Calculated properties

Compound & Symmetry & System & Method & Remark & Result \\
\hline
Ba2Cu2O3 & C2/m, monoclinic & (100)-oriented surface, 12.9 Å thick film & HSE06 & - & valence band maximum below the vacuum level 4.39 eV \\
RhPt2Cu8 & C2/m & neutral Cu vacancy (site 1 of 4), 33-atom cell & PBEsol & - & density of states within about 0.4 eV of the Fermi energy 0.615 states/eV per atom \\
MgCoO3 & R-3 & - & PBEsol+DMFT & - & long-time d-shell moment in the paramagnet (maximum over sites) 0.970 Bohr magnetons; max. instantaneous d moment 1.544 Bohr magnetons \\
Ga4N2PAs & Pm & Mg substituting for Ga (site 1 of 4), 1 in 16 & PBEsol & - & substitution energy E_sub 0.13 eV \\
CdZnSi2As4 & I-4, tetragonal & substitutional silver impurity at the cadmium site (Ag_Cd), site fraction 1/5 & HSE06 & doubtful: it includes the strain energy of another functional's geometry & substitution energy E_sub 1.41 eV \\
ordered InAs0.875Sb0.125 & P-4m2, tetragonal & substitutional titanium impurity at the indium site (Ti_In) (next to 3 As and 1 Sb), site fraction 1/16 & r²SCAN+D3(BJ)-ATM & - & total magnetization of the cell 0.926 Bohr magnetons; highest spin magnetic moment among all atomic sites 0.813 Bohr magnetons \\
SnPb3Se4 & Cm, monoclinic & - & PET-OMat-S (machine-learned potential) & doubtful: it includes the strain energy of another functional's geometry & excess enthalpy over a mechanical mixture of Pnma SnSe and Pnma PbSe 2.954 meV per atom \\
Bi2O2ClBr & P4mm, tetragonal & sheet, 2 layers thick & PBEsol+D3(BJ) & doubtful & valence band maximum below the vacuum level 7.46 eV \\